Pb2EuI6 (space group R-3m, no. 166) was studied in r2SCAN+rVV10, where its in-plane electron effective mass m*ab equals 0.29 m₀ and its electron effective mass along the c axis equals 9.1 m₀.